Boltzmann transport at a constant relaxation time (r²SCAN's bands fitted to HSE06's, with spin-orbit coupling) gives BaSnGeSbAs in P42 (temperature: 300, bands: hse06, doping: 19) a p-type Seebeck coefficient S (10¹⁹ cm⁻³, 300 K, CRTA) of 145 uV/K, a conductivity mass of holes (p = 10¹⁹ cm⁻³, T = 300 K) of 0.30 m_0, a Fermi surface complexity factor at a hole concentration of 10¹⁹ cm⁻³ and 300 K of 0.8, a p-type PF_max (300 K, τ = 10 fs) of 2.0 μW/(cm K²), a peak thermoelectric power factor (PF) for holes along the most favourable axis at 300 K with a constant relaxation time of 10 fs of 2.0 μW/(cm K²) and a thermoelectric power factor (PF) anisotropy ratio, best/worst axis, with hole doping optimised for the best axis (T = 300 K) of 1.0.